DFT results

According to r²SCAN, hexagonal Ni2InSi [No. 194] has a mean Bader charge on nickel atoms of -0.47 e, a mean Bader charge on indium atoms of 0.67 e and a mean Bader charge on silicon atoms of 0.27 e.

At the r²SCAN+U+rVV10 level, cubic Cs2InVBr6 [No. 225] shows a mean Bader charge on cesium atoms of 0.87 e, a mean Bader charge on indium atoms of 0.82 e, a mean Bader charge on vanadium atoms of 1.60 e and a mean Bader charge on bromine atoms of -0.69 e.

At the r²SCAN level, Cs4Pd(PO4)2 [P-1] shows a mean Bader charge on cesium atoms of 0.89 e, a mean Bader charge on palladium atoms of 0.79 e, a mean Bader charge on phosphorus atoms of 3.82 e and a mean Bader charge on oxygen atoms of -1.50 e.

According to r²SCAN, tetragonal Zr2V6Sb9 [No. 129] has a mean Bader charge on zirconium atoms of 1.41 e, a mean Bader charge on vanadium atoms of 0.78 e and a mean Bader charge on antimony atoms of -0.83 e.

According to r²SCAN, tetragonal Ir4Al [No. 87] has a mean Bader charge on iridium atoms of -0.56 e and a mean Bader charge on aluminum atoms of 2.24 e.

At the r²SCAN level, hexagonal Ba3Ga2Al3 [No. 194] shows a mean Bader charge on barium atoms of 1.08 e, a mean Bader charge on gallium atoms of -1.56 e and a mean Bader charge on aluminum atoms of -0.04 e.

According to r²SCAN, cubic MoFe2 [No. 227] has a mean Bader charge on molybdenum atoms of 0.32 e and a mean Bader charge on iron atoms of -0.16 e.

At the r²SCAN level, monoclinic Hf2CoNi6 [No. 12] shows a mean Bader charge on hafnium atoms of 1.65 e, a mean Bader charge on cobalt atoms of -0.29 e and a mean Bader charge on nickel atoms of -0.50 e.

At the r²SCAN+rVV10 level, C13H16N2O4 [P21] shows a mean Bader charge on carbon atoms of 0.41 e, a mean Bader charge on hydrogen atoms of 0.13 e, a mean Bader charge on oxygen atoms of -1.22 e and a mean Bader charge on nitrogen atoms of -1.27 e.

At the r²SCAN+rVV10 level, orthorhombic K3VTe2Se2 [No. 42] shows a mean Bader charge on potassium atoms of 0.80 e, a mean Bader charge on vanadium atoms of 1.35 e, a mean Bader charge on tellurium atoms of -0.96 e and a mean Bader charge on selenium atoms of -0.92 e.

At the r²SCAN+rVV10 level, monoclinic PtTiF6 [No. 12] shows a mean Bader charge on platinum atoms of 1.25 e, a mean Bader charge on titanium atoms of 2.52 e and a mean Bader charge on fluorine atoms of -0.63 e.

At the r²SCAN level, monoclinic Pd8AuSb2 [No. 8] shows a mean Bader charge on palladium atoms of -0.15 e, a mean Bader charge on gold atoms of -0.21 e and a mean Bader charge on antimony atoms of 0.70 e.